isolated system of one neutral magnesium atom and one neutral silicon atom, lowest-energy state found, separate α and β spatial orbitals; scalar-relativistic r2SCAN; ⟨S**2⟩ at r = 1.4 Å 2.01; ⟨S**2⟩ at r = 1.5 Å 2.01; ⟨S**2⟩ at r = 1.6 Å 2.14; ⟨S**2⟩ at r = 1.8 Å 2.17; ⟨S**2⟩ at r = 2 Å 2.20; ⟨S**2⟩ at r = 2.2 Å 2.23
an isolated pair of neutral P and Ir atoms, lowest electronic state found, spin-unrestricted; scalar-relativistic r2SCAN; ⟨S**2⟩ at r = 2 Å 0.00
an isolated pair of neutral Ga and Au atoms, lowest electronic state found, spin-unrestricted; scalar-relativistic r2SCAN; ⟨S**2⟩ at r = 1.4 Å 0.00; ⟨S**2⟩ at r = 1.5 Å 0.00; ⟨S**2⟩ at r = 1.6 Å 0.00; ⟨S**2⟩ at r = 1.8 Å 0.00; ⟨S**2⟩ at r = 2 Å 0.00; ⟨S**2⟩ at r = 2.2 Å 0.00
isolated system of one neutral helium atom and one neutral manganese atom, lowest-energy state found, separate α and β spatial orbitals; scalar-relativistic r2SCAN; ⟨S**2⟩ at r = 0.05 Å 3.75; ⟨S**2⟩ at r = 0.07 Å 3.75; ⟨S**2⟩ at r = 0.1 Å 3.75; ⟨S**2⟩ at r = 0.125 Å 3.75; ⟨S**2⟩ at r = 0.15 Å 3.75; ⟨S**2⟩ at r = 0.2 Å 3.75
isolated system of one neutral beryllium atom and one neutral hafnium atom, lowest-energy state found, separate α and β spatial orbitals; scalar-relativistic r2SCAN; ⟨S**2⟩ at r = 0.45 Å 0.00; ⟨S**2⟩ at r = 0.5 Å 0.00; ⟨S**2⟩ at r = 0.6 Å 0.00; ⟨S**2⟩ at r = 0.7 Å 0.00; ⟨S**2⟩ at r = 0.8 Å 0.00; ⟨S**2⟩ at r = 0.9 Å 0.00
isolated system of one neutral helium atom and one neutral rhenium atom, lowest-energy state found, separate α and β spatial orbitals; scalar-relativistic r2SCAN; ⟨S**2⟩ at r = 0.8 Å 0.76; ⟨S**2⟩ at r = 0.9 Å 0.76; ⟨S**2⟩ at r = 1 Å 3.75; ⟨S**2⟩ at r = 1.1 Å 3.75; ⟨S**2⟩ at r = 1.2 Å 3.79; ⟨S**2⟩ at r = 1.3 Å 3.81
isolated system of one neutral copper atom and one neutral arsenic atom, lowest-energy state found, separate α and β spatial orbitals; scalar-relativistic r2SCAN; ⟨S**2⟩ at r = 2 Å 2.01
isolated system of one neutral silicon atom and one neutral iodine atom, lowest-energy state found, separate α and β spatial orbitals; scalar-relativistic r2SCAN; ⟨S**2⟩ at r = 0.25 Å 0.75; ⟨S**2⟩ at r = 0.3 Å 0.75; ⟨S**2⟩ at r = 0.35 Å 0.75; ⟨S**2⟩ at r = 0.4 Å 0.85; ⟨S**2⟩ at r = 0.45 Å 3.76; ⟨S**2⟩ at r = 0.5 Å 3.76
an isolated pair of neutral Mn and Tc atoms, lowest electronic state found, spin-unrestricted; scalar-relativistic r2SCAN; ⟨S**2⟩ at r = 1.2 Å 2.01; ⟨S**2⟩ at r = 1.3 Å 2.01; ⟨S**2⟩ at r = 1.4 Å 2.04; ⟨S**2⟩ at r = 1.5 Å 2.04; ⟨S**2⟩ at r = 1.6 Å 2.05; ⟨S**2⟩ at r = 1.8 Å 3.34
an isolated pair of neutral Sr and Ba atoms, lowest electronic state found, spin-unrestricted; scalar-relativistic r2SCAN; ⟨S**2⟩ at r = 1.4 Å 6.01; ⟨S**2⟩ at r = 1.5 Å 1.00; ⟨S**2⟩ at r = 1.6 Å 1.00; ⟨S**2⟩ at r = 1.8 Å 2.10; ⟨S**2⟩ at r = 2 Å 2.01; ⟨S**2⟩ at r = 2.2 Å 2.02
isolated system of one neutral platinum atom and one neutral mercury atom, lowest-energy state found, separate α and β spatial orbitals; scalar-relativistic r2SCAN; ⟨S**2⟩ at r = 1 Å 0.00; ⟨S**2⟩ at r = 1.1 Å 1.23; ⟨S**2⟩ at r = 1.2 Å 1.46; ⟨S**2⟩ at r = 1.3 Å 0.00; ⟨S**2⟩ at r = 1.4 Å 0.00; ⟨S**2⟩ at r = 1.5 Å 0.00
isolated system of one neutral oxygen atom and one neutral selenium atom, lowest-energy state found, separate α and β spatial orbitals; scalar-relativistic r2SCAN; ⟨S**2⟩ at r = 0.45 Å 2.01; ⟨S**2⟩ at r = 0.5 Å 0.00; ⟨S**2⟩ at r = 0.6 Å 0.00; ⟨S**2⟩ at r = 0.7 Å 2.01; ⟨S**2⟩ at r = 0.8 Å 2.01; ⟨S**2⟩ at r = 0.9 Å 2.01
isolated system of one neutral beryllium atom and one neutral carbon atom, lowest-energy state found, separate α and β spatial orbitals; scalar-relativistic r2SCAN; ⟨S**2⟩ at r = 0.25 Å 0.00; ⟨S**2⟩ at r = 0.3 Å 0.00; ⟨S**2⟩ at r = 0.35 Å 0.00; ⟨S**2⟩ at r = 0.4 Å 0.00; ⟨S**2⟩ at r = 0.45 Å 0.00; ⟨S**2⟩ at r = 0.5 Å 0.00
isolated system of one neutral nickel atom and one neutral hafnium atom, lowest-energy state found, separate α and β spatial orbitals; scalar-relativistic r2SCAN; ⟨S**2⟩ at r = 0.7 Å 6.00; ⟨S**2⟩ at r = 0.8 Å 2.17; ⟨S**2⟩ at r = 0.9 Å 2.14; ⟨S**2⟩ at r = 1 Å 2.18; ⟨S**2⟩ at r = 1.1 Å 2.23; ⟨S**2⟩ at r = 1.2 Å 2.25
an isolated pair of neutral Kr and Ta atoms, lowest electronic state found, spin-unrestricted; scalar-relativistic r2SCAN; ⟨S**2⟩ at r = 1.4 Å 3.76; ⟨S**2⟩ at r = 1.5 Å 3.77; ⟨S**2⟩ at r = 1.6 Å 3.77; ⟨S**2⟩ at r = 1.8 Å 3.79; ⟨S**2⟩ at r = 2 Å 3.79; ⟨S**2⟩ at r = 2.2 Å 8.76
isolated system of one neutral selenium atom and one neutral iodine atom, lowest-energy state found, separate α and β spatial orbitals; scalar-relativistic r2SCAN; ⟨S**2⟩ at r = 1.3 Å 0.76; ⟨S**2⟩ at r = 1.4 Å 0.76; ⟨S**2⟩ at r = 1.5 Å 0.76; ⟨S**2⟩ at r = 1.6 Å 0.76; ⟨S**2⟩ at r = 1.8 Å 0.76; ⟨S**2⟩ at r = 2 Å 0.76
isolated system of one neutral aluminum atom and one neutral cesium atom, lowest-energy state found, separate α and β spatial orbitals; scalar-relativistic r2SCAN; ⟨S**2⟩ at r = 1.2 Å 2.03; ⟨S**2⟩ at r = 1.3 Å 2.03; ⟨S**2⟩ at r = 1.4 Å 2.03; ⟨S**2⟩ at r = 1.5 Å 2.04; ⟨S**2⟩ at r = 1.6 Å 2.04; ⟨S**2⟩ at r = 1.8 Å 2.04
isolated system of one neutral sulfur atom and one neutral technetium atom, lowest-energy state found, separate α and β spatial orbitals; scalar-relativistic r2SCAN; ⟨S**2⟩ at r = 0.25 Å 0.87; ⟨S**2⟩ at r = 0.3 Å 0.93; ⟨S**2⟩ at r = 0.35 Å 3.76; ⟨S**2⟩ at r = 0.4 Å 3.75; ⟨S**2⟩ at r = 0.45 Å 3.75; ⟨S**2⟩ at r = 0.5 Å 3.75
isolated system of one neutral nitrogen atom and one neutral ruthenium atom, lowest-energy state found, separate α and β spatial orbitals; scalar-relativistic r2SCAN; ⟨S**2⟩ at r = 1 Å 0.75; ⟨S**2⟩ at r = 1.1 Å 0.75; ⟨S**2⟩ at r = 1.2 Å 0.75; ⟨S**2⟩ at r = 1.3 Å 0.75; ⟨S**2⟩ at r = 1.4 Å 0.75
isolated system of one neutral technetium atom and one neutral tellurium atom, lowest-energy state found, separate α and β spatial orbitals; scalar-relativistic r2SCAN; ⟨S**2⟩ at r = 0.8 Å 0.76; ⟨S**2⟩ at r = 0.9 Å 3.76; ⟨S**2⟩ at r = 1 Å 3.76; ⟨S**2⟩ at r = 1.1 Å 3.76; ⟨S**2⟩ at r = 1.2 Å 3.76; ⟨S**2⟩ at r = 1.3 Å 0.75
isolated system of one neutral neon atom and one neutral lead atom, lowest-energy state found, separate α and β spatial orbitals; scalar-relativistic r2SCAN; ⟨S**2⟩ at r = 1.2 Å 2.01; ⟨S**2⟩ at r = 1.3 Å 2.01; ⟨S**2⟩ at r = 1.4 Å 2.01; ⟨S**2⟩ at r = 1.5 Å 2.01; ⟨S**2⟩ at r = 1.6 Å 2.01; ⟨S**2⟩ at r = 1.8 Å 2.01
isolated system of one neutral silicon atom and one neutral barium atom, lowest-energy state found, separate α and β spatial orbitals; scalar-relativistic r2SCAN; ⟨S**2⟩ at r = 0.25 Å 6.00; ⟨S**2⟩ at r = 0.3 Å 6.00; ⟨S**2⟩ at r = 0.35 Å 2.19; ⟨S**2⟩ at r = 0.4 Å 2.01; ⟨S**2⟩ at r = 0.45 Å 2.01; ⟨S**2⟩ at r = 0.5 Å 2.01
isolated system of one neutral neon atom and one neutral titanium atom, lowest-energy state found, separate α and β spatial orbitals; scalar-relativistic r2SCAN; ⟨S**2⟩ at r = 0.9 Å 2.08; ⟨S**2⟩ at r = 1 Å 2.05; ⟨S**2⟩ at r = 1.1 Å 2.04; ⟨S**2⟩ at r = 1.2 Å 2.05; ⟨S**2⟩ at r = 1.3 Å 2.08; ⟨S**2⟩ at r = 1.4 Å 2.19
isolated system of one neutral rhodium atom and one neutral lanthanum atom, lowest-energy state found, separate α and β spatial orbitals; scalar-relativistic r2SCAN; ⟨S**2⟩ at r = 0.35 Å 0.00; ⟨S**2⟩ at r = 0.4 Å 0.00; ⟨S**2⟩ at r = 0.45 Å 0.00; ⟨S**2⟩ at r = 0.5 Å 2.00; ⟨S**2⟩ at r = 0.6 Å 6.03; ⟨S**2⟩ at r = 0.7 Å 2.01